Simulation summary

a-Ga-Zn-O (cation ratio Ga:Zn = 2:1), O atom (bonded to 3 Ga; 2.68 Å from the defect) at an O vacancy holding one H (charge +1; as H on metal; the missing O was bonded to 3 Ga; nearest metals Ga at 1.8 Å, Ga at 2.0 Å, Ga at 2.3 Å, Zn at 3.2 Å and Ga at 3.3 Å) / DFT (r2SCAN) (remark: such values missed their lab check; a learned potential made the glass) / ¹⁷O quadrupolar coupling constant C_Q 5.95 MHz / EFG asymmetry parameter η 0.34
beta-trisilicon tetranitride, pair made of a substitutional C impurity at the N site and H at an interstitial site, charge 0, Cs symmetry, local vibrational mode: the 2nd highest of 2, a bend or wag of H across its bond to C / PBEsol at r2SCAN's lattice (remark: may lie within the host's longitudinal optical band) / vibrational frequency in the harmonic approximation 1129 cm⁻¹
gas-phase reaction MoF5 → MoF4 + F / a collision-limit estimate on ωB97M(2)//PBE0-D3(BJ) (remark: not checked against measurements) / upper bound on log10(k∞/s⁻¹) at 200 °C -26.5 / upper bound on log10(k∞/s⁻¹) at 300 °C -18.9 / upper bound on log10(k∞/s⁻¹) at 400 °C -13.6
pseudomorphic Zr on bare ZrN(100) / RPBE (remark: the same calculation in r2SCAN+rVV10 missed its lab check on wetting; the program warned about an electronic state) / incremental formation energy per atom of layer 3 vs. unstrained bulk metal 0.02 eV
4H-carborundum (space group P6_3mc), substitutional F impurity at the C site, 4H polytype, charge 0, spin 1/2, on the quasi-cubic site of C, about Cs symmetry, nucleus: Si with 3 C at 1.83 to 1.85 Å, with the most spin / DD-PBE0 on HSE06 geometries (remark: the isotropic part lacks core polarization) / A_iso(²⁹Si) -99.2 MHz / axial component b of the ²⁹Si hyperfine tensor (A∥ = a + 2b) -52.4 MHz
amorphous In-Ga-Zn-O (In:Ga:Zn = 1:1:4), H atom (neighbours Ga at 1.59 Å (which has 3 O), In at 2.21 Å (5 O); nearest O at 2.54 and 2.57 Å) at interstitial H (charge -1; as H on metal; nearest metals Ga at 1.6 Å, In at 2.2 Å, Zn at 2.5 Å, In at 3.4 Å and Ga at 3.5 Å) / LAK on r2SCAN geometries (remark: such values missed their lab check, which had only other elements; a learned potential made the glass; usually not the lowest form at this charge; includes a lasting rearrangement of the glass) / ²H quadrupole coupling constant C_Q 0.081 MHz / EFG asymmetry parameter η 0.07
the gas-phase dissociative ionization e⁻ + ScCl3(AsH3) → ScCl3⁺ + AsH3 + 2 e⁻ / B2GP-PLYP-D3(BJ)//ωB97X-D3(BJ) (remark: not checked against measurements) / thermochemical threshold E_th(0 K) 11.89 eV
reaction Ni(CH2CHCH2)(Cp)* + H* → Ni(CH2CHCH2)* + CpH* on Ni/Si-terminated NiSi(010) (axes b < a < c) / RPBE//rev-vdW-DF2 (remark: the path may rise further; only an estimate, as no saddle converged) / activation energy relative to the separately adsorbed reactants 0.71 eV
dehydrated amorphous SiO2 with strained, exposed Si sites and 1.4 free OH/nm², C atom (bonded to 2 H, C and N; one of 3 alike) of intact adsorbed NEt3, 0.69 nm⁻² coverage / PBEsol ΔSCF on r2SCAN+rVV10 geometries (remark: its lab check passed, but had no case like this; one small patch, and a learned potential made the glass; the surface is metastable, as it has a lower form) / C 1s core-electron binding energy (CEBE) from the adsorbate-free substrate's vacuum level on a scale anchored to one measured line 292.05 eV
wurtzite gallium(III) nitride (space group P6_3mc), substitutional Ir impurity at the Ga site, net magnetization 1 μB (q = +1), 2 μB (q = 0) / hybrid DFT (HSE06) (remark: such energies were too low in their lab check) / vertical transition energy for radiative electron capture, initial charge state +1 0.69 eV / E_abs for electron photoemission to the conduction band from q = 0 (vertical) 1.90 eV / vertical transition energy for radiative hole capture, initial charge state 0 1.31 eV / E_abs for hole photoemission to the valence band from q = +1 (vertical) 2.53 eV
scandium trialuminide (space group Pm-3m), Ni replacing Sc at the coherent twin interface with (111) twin plane, twinned by reflection / PBEsol on rescaled r2SCAN geometries (VASP) (remark: not checked against measurements; the reference site may not be converged; a lower structure may be missing) / E_seg at the site nearest the fault plane, negative for binding -0.120 eV / segregation energy at the lowest-energy site near the fault (negative = bound) -0.222 eV
bare InP(110) surface, Br atom (bonded to In of the surface) of reacted HBr (split into Br (on In) and H (on P)), 0.68 nm⁻² coverage / r2SCAN+rVV10 (remark: other products may be lower) / bond length between adsorbate Br and surface In 2.57 Å / z coordinate relative to the highest non-hydrogen atom of the slab without adsorbate 1.6 Å
the aqueous oxidation of the Ge-Si bond of Ge(OSiH3)(SiH3)2-SiH3 (a cluster model of SiGe under its native oxide) by HO2⁻, 3 further explicit waters, etchant at 1 mol/L, an alternative to the lowest path found, multistep oxidation / LC-ωPBE-D3(BJ)/SMD//B3LYP-D4 (remark: this method missed its lab check; the vibrations don't confirm a saddle; ωB97M-V's barriers for Ge and SiGe are far above those from measured etch rates) / largest free energy barrier at 25 °C measured from the reactants or any preceding minimum 52.9 kJ/mol
the reaction Al(Me-amd)(CH3)2* → Al(Me-amd)(CH3)* + CH3* on Ru(0001), Me-amd: N,N'-dimethylacetamidinate / RPBE//rev-vdW-DF2 / transition-state energy referenced to the vapour-phase reactant 0.08 eV
the gas-phase ion-pair formation e⁻ + SO2F2 → SOF2⁺ + O⁻ + e⁻ / r2SCAN-D4//ωB97X-D3(BJ) (remark: not checked against measurements) / thermochemical threshold E_th(0 K) 14.70 eV
hydroxylated wurtzite ZnO(0001) bearing 5.6 μ-OH per nm², after F replaced 5.5 OH per nm², removal of one surface atom as ZnF2(g), 1.08 nm² supercell / rev-vdW-DF2//r2SCAN+rVV10 (remark: not checked against measurements; an upper bound; the polar slab has an unscreened field) / energy required for removal at the least strongly held site found, any ligands being taken from the surface 3.49 eV
a free-standing (010) film of 6 cation layers cut from monoclinic (P21/c) ZrO2, 2×1 cell, bare / r2SCAN+rVV10 (remark: not checked against measurements) / in-plane polar displacement of cations relative to anions at the film centre (magnitude) 0.046 Å / magnitude of the cation off-centring relative to the anions, perpendicular to the surface, at the centre of the film 0.000 Å
the aqueous cleavage of the Sb-O bond of Sb(OH)2-OSb(OH)2 (a cluster model of the native oxide of a III-V compound of Sb) by HF, 3 further explicit waters, etchant at 1 mol/L, associative path / ωB97M-V/SMD//B3LYP-D4 (remark: this method missed its lab check) / gas-phase electronic contribution to ΔG‡ at 25 °C 21.5 kJ/mol / implicit-solvent correction to the activation free energy at 25 °C 29.7 kJ/mol / ΔZPE‡ at 25 °C -10.0 kJ/mol / thermal enthalpy contribution to the Gibbs free energy of activation at 25 °C -5.8 kJ/mol / −TΔS contribution to ΔG‡ at 25 °C 11.5 kJ/mol
gas-phase reaction Co(Me-amd)2 → Co(Me-amd) + Me-amd, Me-amd: N,N'-dimethylacetamidinate / RPBE//PBE0-D3(BJ) (remark: not checked against measurements; a ground state's spin is unsure) / ΔH_298K of reaction 315.0 kJ/mol
Pca2₁ ZrO2 with 6.25% Ba on cation sites, compensated by vacancies on 3.12% of O sites, fully relaxed, single Zr30Ba2O62 SQS / r2SCAN+rVV10 (remark: not checked against measurements) / mean optical dielectric constant 4.98
gas-phase reaction ZrBr4 + H2O → ZrBr3(OH) + HBr / transition-state theory on ωB97M(2)//PBE0-D3(BJ) (remark: not checked against measurements; the barrier from the reactants' complex may be much higher) / log10 of the rate per molecule in s⁻¹ at a co-reactant partial pressure of 100 Pa and 200 °C 0.6 / log10 of the rate per molecule in s⁻¹ at a co-reactant partial pressure of 100 Pa and 300 °C 1.1 / log10 of the rate per molecule in s⁻¹ at a co-reactant partial pressure of 100 Pa and 400 °C 1.5
aqueous [Cu(NH2OH)(OH)(H2O)3]⁺, square pyramidal, doublet, ligand bound by 1 amine N, protonated at O on N; ligand, in any protonation state: hydroxylamine / B3LYP-D4/C-PCM with no outer waters / O–H bond length of the H with the most positive partial charge 0.972 Å / zero-point vibrational energy 338.6 kJ/mol / coordination number of Cu 5
a-In-Zn-O (cation ratio In:Zn = 1:1), O atom (bonded to 2 In and 2 Zn; 2.96 Å from the defect) at interstitial H (charge -1; as H on metal; nearest metals In at 1.8 Å, In at 2.0 Å, In at 2.9 Å, In at 2.9 Å and In at 3.0 Å) / DFT (r2SCAN) (remark: such values missed their lab check; a learned potential made the glass; usually not the lowest form at this charge) / ¹⁷O quadrupolar coupling constant C_Q -1.72 MHz / EFG asymmetry parameter η 0.74
Co-covered CoSi2(111) surface with Si termination (atomic Co adlayer), supercell area of 1.12 nm² / rev-vdW-DF2 (remark: the surface itself rearranges) / eΦ at an adsorbate coverage of 23.3 per nm² 4.91 eV / average Bader charge per adsorbate at a coverage of 23.3 nm⁻² -0.13 e